{"formula": "ordered SnS1.5Se0.5", "sg": "Fmm2, No. 42", "case": "at 12 GPa", "xc": "r2SCAN+D3(BJ)", "mean density of states in a window of roughly ±0.2 eV centred on E_F [states/eV per atom]": 0.375}